First-principles data

crystal  case  functional  remark  surface reaction barrier starting from the adsorbed state [eV]  transition-state level, with the zero of energy at the separated reactants [eV]
bare Si0.5Ge0.5(100) slab whose surface dimers are buckled with p(2×2) periodicity  reaction B2H6 → B2H5* + H*, 1.22 nm² surface unit cell  r2SCAN+rVV10  this method missed its lab check on barriers; a lower path may exist; one random arrangement of the alloy; other bonds change too  0.14  -0.27